compound & symmetry & case & theory & remark & result \\
\hline
acac overlayer on the mixed Al/Co termination of CoAl(110) & - & 1.6 nm² cell, acac: acetylacetonate & RPBE//rev-vdW-DF2 & not checked against measurements; at best metastable in rev-vdW-DF2 & mean formation energy per adsorbate (2.5 per nm², against CH4(g), H2O(g) and H2(g)) 6.42 eV \\
HfZrO4 & Pc & Si on Hf's site next to a vacancy of O, an ordered alloy, in its lowest form at each charge & hybrid DFT (HSE06) & not checked against measurements & change in formation energy at a hydrostatic volume change of -1.5% (charge +2, Fermi level at the valence band top) -68 meV; change in formation energy at a hydrostatic volume change of +1.5% (charge +2, Fermi level at the valence band top) 31 meV; change in formation energy at -2% biaxial strain in the (001) plane (charge +2, Fermi level at the valence band top) -220 meV; change in formation energy at +2% biaxial strain in the (001) plane (charge +2, Fermi level at the valence band top) -66 meV; change in formation energy at -1% strain under uniaxial stress along [100] (charge +2, Fermi level at the valence band top) 24 meV; change in formation energy at +1% strain under uniaxial stress along [100] (charge +2, Fermi level at the valence band top) -51 meV \\
gas-phase dissociative ionization e⁻ + ZnEt(OMe) → Zn(OMe) + C2H5⁺ + 2 e⁻ & - & - & PBE0-D3(BJ)//ωB97X-D3(BJ) & not checked against measurements & thermochemical threshold energy at 0 K 10.98 eV \\
solid Zn(C14H28N3OS)2 (C14H28N3OS has SMILES CC(C)N(C(=O)N=C([S-])N(C(C)C)C(C)C)C(C)C) & - & crystallizing as discrete molecules in P21, with Z = 2 for the primitive cell & r2SCAN+rVV10//rev-vdW-DF2 & the same calculation in rev-vdW-DF2 missed its lab check on differences between like compounds; melting and decomposition are ignored; a very soft mode may overstate the entropy and pressure & log10 of the vapor pressure in Pa (25 °C) -11.9; log10 of the vapor pressure in Pa (200 °C) 0.0; log10 of the vapor pressure in Pa (250 °C) 1.9; log10 of the vapor pressure in Pa (300 °C) 3.4; sublimation temperature at a vapor pressure of 1 Torr 531 K \\
iodine transfer from adsorbed SiI2N(C(CH3)(NCH3))(CH3) to the Si-terminated (011) face of IrSi (axis order b < a < c) to form SiIN(C(CH3)(NCH3))(CH3)* + I* & - & - & RPBE//rev-vdW-DF2 & no saddle, as the path falls straight to the products & energy of the proposed path's top above the adsorbed reactant 0.22 eV \\
bare Cu(111) & - & reaction C4H4N* + H2 → pyrrole + H* at a full inhibitor layer of pyrrole (bound by pyrrole → C4H4N* + ½ H2; 4.0 per nm²), 1.48 nm² cell, gas at 10 Pa & transition-state theory on r2SCAN+rVV10 & this method missed its lab check on layers' densities and losses & Arrhenius activation energy of the reaction from the adsorbed state (250 °C) 0.73 eV; log10 of the prefactor of the reaction from the adsorbed state in s⁻¹ (250 °C) 9.7; log10 of the rate constant of the reaction from the adsorbed state in s⁻¹ (250 °C) 2.6; log10 of the reverse rate constant in s⁻¹ (250 °C) 0.6; Arrhenius activation energy of desorption of the gaseous product (250 °C) 0.96 eV; log10 of the prefactor of desorption of the gaseous product in s⁻¹ (250 °C) 17.1 \\
amorphous In-Ga-Zn oxide (In:Ga:Zn = 4:2:3) & - & In atom (bonded to 6 O; 3.59 Å from the defect) at interstitial H (charge -1; as H on metal; nearest metals In at 1.8 Å, In at 2.0 Å, Ga at 2.1 Å, In at 2.6 Å and In at 3.5 Å) & HSE06 on r2SCAN geometries & such values missed their lab check, which had only other elements; a learned potential made the glass; usually not the lowest form at this charge & quadrupole coupling C_Q of ¹¹⁵In 188 MHz \\
Si0.5Ge0.5(100)(2×1) with two H per dimer (one on each atom) & - & etch step (*Ge)2(*GeH)SiH + HF(g) → (*Ge)(*GeH)SiHF + *GeH (HF breaking the Si-Ge back bond), reacting Si: initial d(Si-H) = 1.49 Å, d(Si-Ge) = 2.38, 2.39, 2.45 Å, 2.39 Å bond broken, 1.22 nm² supercell & transition-state theory on HSE06-D3(BJ)//r2SCAN+rVV10 with a ωB97M-V cluster correction & r2SCAN+rVV10 missed its lab check on barriers; one random arrangement of the alloy & log10 of the rate of crossing the barrier in s⁻¹ (from the gas at 1 Torr, per free site, 25 °C) -22.2; log10 of the rate of crossing the barrier in s⁻¹ (from the gas at 1 Torr, per free site, 250 °C) -11.3; log10 of the rate of crossing the barrier in s⁻¹ (from the gas at 1 Torr, per free site, 600 °C) -5.4; log10 of the rate constant of crossing the barrier in s⁻¹ (from the adsorbed state, 25 °C) -16.2; log10 of the rate constant of crossing the barrier in s⁻¹ (from the adsorbed state, 250 °C) -4.2 \\
neutral loss of CO on electron ionization of gaseous AlF3(CO) (products: AlF3⁺ + CO + 2 e⁻) & - & - & r2SCAN-D4//ωB97X-D3(BJ) & not checked against measurements & thermochemical threshold energy at 0 K 14.42 eV \\
NH2/NH-terminated amorphous Si3N4 (4.3 NH2/nm², 4.3 NH/nm²) & - & reaction NH2* + iPrOH → OiPr* + NH3 (iPrOH = isopropanol), 1.16 nm² supercell, gas pressure 10 Pa & transition-state theory on HSE06-D3(BJ)//r2SCAN+rVV10 & r2SCAN+rVV10 missed its lab check on sticking probabilities; its edge-sharing tetrahedra may be unusually reactive; one patch of a glass that a learned potential made; the slab has a lower form; with estimated vibrations & log10 of the rate constant of the reaction from the adsorbed state in s⁻¹ (250 °C) -3.2 \\
amorphous Ga2O3 & - & O atom (bonded to 3 Ga; 3.93 Å from the defect) at an O vacancy (charge 0; the missing O was bonded to 3 Ga; nearest metals Ga at 1.4 Å, Ga at 1.6 Å, Ga at 2.1 Å, Ga at 3.0 Å and Ga at 3.4 Å) & DFT (r2SCAN) & such values missed their lab check; a learned potential made the glass & quadrupole coupling C_Q of ¹⁷O 4.19 MHz; field-gradient asymmetry η 0.84 \\
(111)-oriented Si with an otherwise H-saturated surface & - & reaction CH3* + H* → CH4(g) (recombinative desorption) at two neighbouring top atoms (Si-CH3 and Si-H), 1.15 nm² surface cell & transition-state theory on rev-vdW-DF2//r2SCAN+rVV10 & r2SCAN+rVV10 missed its lab check on barriers; a state with two lone dangling bonds may have a lower, spin-polarized form & log10 of the rate constant of crossing the barrier in s⁻¹ (400 °C) -8.0; log10 of the rate constant of crossing the barrier in s⁻¹ (600 °C) -3.1; log10 of the rate constant of crossing the barrier in s⁻¹ (800 °C) -0.1; log10 of the rate constant of crossing the barrier in s⁻¹ (1000 °C) 2.0 \\